Computed values

| Compound | Space group | System | Method | Remark | Workfunction [eV] |
|---|---|---|---|---|---|
| MgAl | Fd-3m | (001) surface, 4.2 Å film | AM05 | - | 3.60 |
| Sb$_{2}$Te$_{3}$ | - | Si$_\text{Sb}$ in a sheet, x_Si = 12.5% | HSE06 | doubtful | 5.14 |
| (100)-oriented Fe$_{2}$AlB$_{2}$ MAB phase surface | - | 8.7 Å thick film | PBEsol | - | 4.95 |
| Li$_{3}$Bi | - | (0001) slab, around 8 angstroms thick, outermost lithium swapped out for silver | r2SCAN | - | 3.22 |
| TaWMo | I4mm | (100) surface, 9.5 Å film | LDA | - | 4.47 |
| (110)-oriented MnS surface | Fm$\bar{3}$m, No. 225 | 10.1 Å thick film | LDA | - | 4.61 |
| (11$\bar{2}$0)-oriented B$_{2}$AsSb surface | R3m, No. 160 | 5.3 Å thick film | PBEsol | - | 5.35 |
| (110)-oriented FePtNi$_{2}$ surface | Pmmm, No. 47 | 4.1 Å thick film | vdW-DF-cx | - | 5.04 |
| (010)-oriented FeCo$_{2}$Pt surface | C2/m, No. 12 | 5.2 Å thick film | LDA | - | 4.90 |
| (100)-oriented NiCu$_{2}$ surface | C2/m, No. 12 | 3.8 Å thick film | PBE | - | 4.77 |
| Fe2Ni | P-3m1 | (10-11) surface, 9.9 Å film | PBEsol | - | 4.98 |
| silver subfluoride (Ag$_{2}$F) | - | (11$\bar{2}$0) facet, 7.4 Å thick film | revPBE+D3(BJ) | - | 4.18 |